Simulation summary

When NpHBr5 (space group C2/c) is calculated with r²SCAN+rVV10, the H–Br nearest-neighbor distance is 1.70 Å and the Np–Br nearest-neighbor distance is 2.65 Å.